crystal	system	theory	remark	bond cleavage energy at 0 K [eV]
the gas-phase dissociation SnEt → Sn + C2H5	-	PBE0-D3(BJ)//ωB97X-D3(BJ)	not checked against measurements; an atom's spin-orbit lowering may be too small	2.00
gas-phase dissociation nHexNH2 → CH3CH2CH2CH2CH2CH2 + NH2	parent molecule: hexylamine	CCSD(T)//ωB97X-D3(BJ)	not checked against measurements	3.60
the gas-phase dissociation Ta(NtBu)(NMe2) → Ta(NMe2) + NtBu	-	PBE0-D3(BJ)//ωB97X-D3(BJ)	not checked against measurements	5.80
unimolecular decomposition of NHCl2(g) to NHCl(g) and Cl(g)	-	ωB97M-V//ωB97X-D3(BJ)	not checked against measurements	2.03
unimolecular decomposition of RuOF2(g) to RuF2(g) and O(g)	-	r²SCAN-D4//ωB97X-D3(BJ)	not checked against measurements	4.46
gas-phase dissociation thd → (CH3)3CC(O)CHCO + tBu	parent molecule: the neutral radical of the 2,2,6,6-tetramethyl-3,5-heptanedionato ligand	r²SCAN-D4//ωB97X-D3(BJ)	not checked against measurements	0.70
the gas-phase dissociation MoO2Cl(OiPr) → MoO2(OiPr) + Cl	-	ωB97M-V//ωB97X-D3(BJ)	not checked against measurements	4.22
unimolecular decomposition of TeCl2(g) to TeCl(g) and Cl(g)	-	r²SCAN-D4//ωB97X-D3(BJ)	not checked against measurements	2.56